We ran DFT (r2SCAN) on the (102) surface of Mg2Al3Si5 [P4/mmm] (remark: perhaps lowered by a distortion) and found that its surface energy is 0.54 J/m². When the (110) surface of Hg2WO4 [P21/c] is calculated with DFT (r2SCAN), the surface energy is 0.33 J/m². We ran r2SCAN+rVV10 on a (011̄3) slab of trigonal Sc₂Cd₂O [P3̄m1, no. 164] and found that its surface energy is 1.25 J/m². When a (111̄) slab of monoclinic Ni₁₄O₁₅ [C2/m, no. 12] is calculated with DFT (r2SCAN), the surface energy is 1.23 J/m². When the (112) surface of Ag3Au3In [Cm] is calculated with DFT (r2SCAN), the surface energy is 0.82 J/m². When the (10-1) surface of PdPtP4 [P21/c] is calculated with r2SCAN+rVV10, the surface energy is 1.93 J/m². We ran r2SCAN+rVV10 on the (10-2) surface of NaGeVO5 [P21/c] and found that its surface energy is 0.90 J/m². We ran r2SCAN+rVV10 on a (001) slab of tetragonal KMgSb [P4/nmm, no. 129] and found that its surface energy is 0.22 J/m². When a (331) slab of half-Heusler TiNiPb (no spin) is calculated with DFT (r2SCAN) (remark: may be polar), the surface energy is 1.80 J/m². When a (0001) slab of rhombohedral Sr₂MgTeO₆ [R3̄, no. 148] is calculated with DFT (r2SCAN) (remark: may be polar), the surface energy is 2.07 J/m². We ran DFT (r2SCAN) on a (011̄3) slab of trigonal MgBeBN [P3̄m1, no. 164] and found that its surface energy is 1.66 J/m². When the (331) surface of MgPd2Sn [Fm-3m] is calculated with DFT (r2SCAN), the surface energy is 1.08 J/m². We ran DFT (r2SCAN) on the (120) surface of MgNi2V2O8 [Cmce] and found that its surface energy is 1.13 J/m². We ran DFT (r2SCAN) on a (110) slab of tetragonal Ag₂PdWS₄ [P4̄2m, no. 111] (remark: may be polar) and found that its surface energy is 0.38 J/m². When a (001) slab of orthorhombic Fe₂Ni₃Cu [Cmmm, no. 65] is calculated with DFT (r2SCAN), the surface energy is 2.32 J/m². When a (010) slab of beta′-MoO₃ [P2₁/c, no. 14] is calculated with DFT (r2SCAN), the surface energy is 0.29 J/m².